Simulation summary

Within r2SCAN with HSE06 band edges, a Ni$_{Ag}$ center in AgAuO$_2$ (#14) is found to have a number of unpaired electrons in the +1 charge state of 2 and a number of unpaired electrons in the 0 charge state of 1.

A Va$_{As}$ center in orpiment (As$_2$S$_3$) (4e (0.38, 0.18, 0.01)) was studied in r2SCAN+rVV10 with HSE06 band edges, where its number of unpaired electrons in the +1 charge state equals 0.00, its number of unpaired electrons in the 0 charge state equals 1, its number of unpaired electrons in the -1 charge state equals 0.00 and its number of unpaired electrons in the -3 charge state equals 0.00.

A Va$_{O}$ center in In$_2$O$_9$Sc$_4$ (#165) (Wyckoff 6f, x = 0.31, y = 0, z = 0.25) was studied in r2SCAN with HSE06 band edges, where its number of unpaired electrons in the +2 charge state equals 0.00, its number of unpaired electrons in the +1 charge state equals 1, its number of unpaired electrons in the 0 charge state equals 0.00, its number of unpaired electrons in the -1 charge state equals 1 and its number of unpaired electrons in the -2 charge state equals 0.00.

Within r2SCAN+rVV10 with HSE06 band edges, a Va$_{Br}$ center in BrGaPo (#14) is found to have a number of unpaired electrons in the +1 charge state of 0.00, a number of unpaired electrons in the 0 charge state of 1 and a number of unpaired electrons in the -1 charge state of 0.00.

A vanadium-on-Sn antisite defect in O$_8$SnSrV$_2$ (#15) was studied in r2SCAN with HSE06 band edges, where its number of unpaired electrons in the +1 charge state equals 0.00, its number of unpaired electrons in the 0 charge state equals 1, its number of unpaired electrons in the -1 charge state equals 2 and its number of unpaired electrons in the -2 charge state equals 3.

A Li$_{Be}$ center in BeLiN (#14) was studied in r2SCAN with HSE06 band edges, where its number of unpaired electrons in the +1 charge state equals 2, its number of unpaired electrons in the 0 charge state equals 1 and its number of unpaired electrons in the -1 charge state equals 0.00.

Within r2SCAN with HSE06 band edges, Cl on O's site in Ga4SiO8 (C2/m) (site 4i at 0.35 0 0.54) is found to have a number of unpaired electrons in the +1 charge state of 0.00, a number of unpaired electrons in the 0 charge state of 1 and a number of unpaired electrons in the -1 charge state of 0.00.

A P$_{Si}$ center in Cu$_2$S$_2$Se$_2$SiZn (#5) was studied in r2SCAN with HSE06 band edges, where its number of unpaired electrons in the +1 charge state equals 0.00, its number of unpaired electrons in the 0 charge state equals 1 and its number of unpaired electrons in the -1 charge state equals 0.00.

A Nb$_{Zr}$ center in CdI2-type Se$_2$Zr was studied in r2SCAN+rVV10 with HSE06 band edges, where its number of unpaired electrons in the +1 charge state equals 0.00, its number of unpaired electrons in the 0 charge state equals 1 and its number of unpaired electrons in the -1 charge state equals 2.

A Va$_{Mg}$ center in ordered Mg$_{0.5}$Cd$_{0.5}$Te (#31) was studied in r2SCAN+rVV10 with HSE06 band edges (remark: further charges may be stable), where its number of unpaired electrons in the +2 charge state equals 0.00, its number of unpaired electrons in the 0 charge state equals 0.00, its number of unpaired electrons in the -1 charge state equals 1 and its number of unpaired electrons in the -2 charge state equals 0.00.

Mg on Y's site in Ba3Y2O6 (I4/mmm) was studied in r2SCAN with HSE06 band edges, where its number of unpaired electrons in the +1 charge state equals 0.00, its number of unpaired electrons in the 0 charge state equals 1 and its number of unpaired electrons in the -1 charge state equals 0.00.

A Cr$_{Ga}$ center in zincblende AsGa was studied in r2SCAN with HSE06 band edges, where its number of unpaired electrons in the +1 charge state equals 2, its number of unpaired electrons in the 0 charge state equals 3 and its number of unpaired electrons in the -1 charge state equals 4.

Mg on Na's site in Na2Ga2GeO6 (C2/m) was studied in r2SCAN with HSE06 band edges (remark: further charges may be stable), where its number of unpaired electrons in the +1 charge state equals 0.00 and its number of unpaired electrons in the 0 charge state equals 1.

A H$_{i}$ center in LaO$_4$V (#14) was studied in r2SCAN with HSE06 band edges, where its number of unpaired electrons in the +1 charge state equals 0.00, its number of unpaired electrons in the 0 charge state equals 1 and its number of unpaired electrons in the -1 charge state equals 0.00.

Within r2SCAN with HSE06 band edges, a Va$_{In}$ center in ordered In$_{0.125}$Ga$_{0.875}$As (#216) is found to have a number of unpaired electrons in the -2 charge state of 1 and a number of unpaired electrons in the -3 charge state of 0.00.

A H$_{i}$ center in Al$_2$Ge$_2$O$_7$ (#15) was studied in r2SCAN with HSE06 band edges, where its number of unpaired electrons in the +1 charge state equals 0.00, its number of unpaired electrons in the 0 charge state equals 1 and its number of unpaired electrons in the -1 charge state equals 0.00.

Sn on In's site in Cu2In2Te3S (C2) was studied in r2SCAN+rVV10 with HSE06 band edges, where its number of unpaired electrons in the +1 charge state equals 0.00, its number of unpaired electrons in the 0 charge state equals 1 and its number of unpaired electrons in the -1 charge state equals 0.00.

Within r2SCAN with HSE06 band edges, a Va$_{S}$ center in FeSSb (#14) is found to have a number of unpaired electrons in the -1 charge state of 1.

Within r2SCAN+rVV10 with HSE06 band edges, a Cl$_{S}$ center in Ag$_3$NbS$_4$ (#215) is found to have a number of unpaired electrons in the +1 charge state of 0.00, a number of unpaired electrons in the 0 charge state of 1 and a number of unpaired electrons in the -1 charge state of 0.00.

Within r2SCAN with HSE06 band edges, a W$_{Ta}$ center in fergusonite HoO$_4$Ta (#15) (remark: further charges may be stable) is found to have a number of unpaired electrons in the +1 charge state of 0.00, a number of unpaired electrons in the 0 charge state of 1, a number of unpaired electrons in the -1 charge state of 2 and a number of unpaired electrons in the -3 charge state of 0.00.

A Va$_{Bi}$ center in B$_4$BaBi$_2$O$_{10}$ (#14) (4e (0.27, 0.65, 0.63)) was studied in r2SCAN with HSE06 band edges, where its number of unpaired electrons in the +2 charge state equals 1, its number of unpaired electrons in the +1 charge state equals 2, its number of unpaired electrons in the -2 charge state equals 1 and its number of unpaired electrons in the -3 charge state equals 0.00.

A C$_{O}$ center in Ge$_3$O$_8$Sr$_2$ (#12) (Wyckoff site 4i, x = 0.09, y = 0, z = 0.4) was studied in r2SCAN with HSE06 band edges, where its number of unpaired electrons in the +4 charge state equals 0.00, its number of unpaired electrons in the +2 charge state equals 0.00, its number of unpaired electrons in the +1 charge state equals 1, its number of unpaired electrons in the 0 charge state equals 0.00, its number of unpaired electrons in the -1 charge state equals 1 and its number of unpaired electrons in the -2 charge state equals 0.00.

Within r2SCAN with HSE06 band edges, an O$_{i}$ center in orthorhombic CaO$_3$Zr (#62) is found to have a number of unpaired electrons in the +3 charge state of 1, a number of unpaired electrons in the +2 charge state of 0.00, a number of unpaired electrons in the +1 charge state of 1, a number of unpaired electrons in the 0 charge state of 0.00 and a number of unpaired electrons in the -2 charge state of 0.00.

A Nb$_{Ti}$ center in Ba$_3$O$_7$Ti$_2$ (#42) was studied in r2SCAN with HSE06 band edges (remark: further charges may be stable), where its number of unpaired electrons in the +1 charge state equals 0.00 and its number of unpaired electrons in the 0 charge state equals 1.

Within r2SCAN+rVV10 with HSE06 band edges, Se vacancy in Tc3Se4I (P21/c) (site 4e at 0.3 0.6 0.26) is found to have a number of unpaired electrons in the +1 charge state of 1 and a number of unpaired electrons in the 0 charge state of 0.00.

Within r2SCAN+rVV10 with HSE06 band edges, a Va$_{Te}$ center in Ag$_2$CdSiTe$_4$ (#121) is found to have a number of unpaired electrons in the +2 charge state of 0.00, a number of unpaired electrons in the 0 charge state of 0.00, a number of unpaired electrons in the -1 charge state of 1 and a number of unpaired electrons in the -2 charge state of 0.00.

Within r2SCAN with HSE06 band edges, a Si$_{Mg}$ center in high-temperature clinoenstatite (MgO$_3$Si) (4e (0, 0.1, 0.25)) (remark: further charges may be stable) is found to have a number of unpaired electrons in the +2 charge state of 0.00, a number of unpaired electrons in the +1 charge state of 1 and a number of unpaired electrons in the 0 charge state of 0.00.

Li on Hg's site in Mg2HgCdS4 (I-42m) was studied in r2SCAN with HSE06 band edges, where its number of unpaired electrons in the +1 charge state equals 0.00, its number of unpaired electrons in the 0 charge state equals 1 and its number of unpaired electrons in the -1 charge state equals 0.00.

A vanadium-on-Zn substitution in HO$_8$P$_2$RbZn$_2$ (#2) (Wyckoff site 2i, x = 0.31, y = 0.39, z = 0.89) was studied in r2SCAN with HSE06 band edges, where its number of unpaired electrons in the +3 charge state equals 0.00, its number of unpaired electrons in the +2 charge state equals 1, its number of unpaired electrons in the +1 charge state equals 2 and its number of unpaired electrons in the 0 charge state equals 3.

Within r2SCAN with HSE06 band edges, a Ni$_{Cu}$ center in ordered CuIn$_{0.5}$Al$_{0.5}$Se$_2$ (#82) (Wyckoff site 2a, x = 0, y = 0, z = 0) is found to have a number of unpaired electrons in the +1 charge state of 2 and a number of unpaired electrons in the 0 charge state of 1.

A Li$_{i}$ center in F$_3$Ir (#167) was studied in r2SCAN with HSE06 band edges (remark: further charges may be stable), where its number of unpaired electrons in the +1 charge state equals 0.00 and its number of unpaired electrons in the 0 charge state equals 1.

An O$_{i}$ center in Ge$_2$HfO$_6$ (#15) was studied in r2SCAN with HSE06 band edges (remark: further charges may be stable), where its number of unpaired electrons in the +2 charge state equals 2, its number of unpaired electrons in the +1 charge state equals 1, its number of unpaired electrons in the 0 charge state equals 0.00 and its number of unpaired electrons in the -2 charge state equals 0.00.